{"compound": "Al(CH3)3 adsorbed on the Cl-precovered Al-terminated θ-CuAl2(001) surface (8.2 Cl atoms/nm²)", "system": "1.46 nm² of surface per periodic cell", "method": "r²SCAN+rVV10//rev-vdW-DF2", "remark": "the same calculation in rev-vdW-DF2 missed its lab check on clean surfaces; the surface itself rearranges", "surface binding energy of the adsorbate, E_b (negative if bound) [eV]": -0.70}
{"compound": "CF4 on a (2×2)-O overlayer at hcp hollows on Ru(0001), θ_O = 1/4 ML", "system": "coverage 0.99 × 10¹⁴ cm⁻², molecular state", "method": "vdW-DF2", "remark": "not checked against measurements", "adsorption energy, negative when adsorption is favourable [eV]": -0.21}
{"compound": "TaCl5 adsorbed on α-cristobalite SiO2(101) with 4.9 Si-CH3 per nm²", "system": "coverage 0.61 × 10¹⁴ cm⁻², molecular state", "method": "HSE06-D3//r²SCAN+rVV10", "remark": "not checked against measurements", "adsorption energy, negative when adsorption is favourable [eV]": -0.49}
{"compound": "iPrOH adsorbed on a free monolayer of MoS2, with one top S in 16 missing", "system": "coverage 0.72 per nm², intact", "method": "ωB97M-V//r²SCAN+rVV10", "remark": "not checked against measurements", "adsorption energy, negative when adsorption is favourable [eV]": -0.47}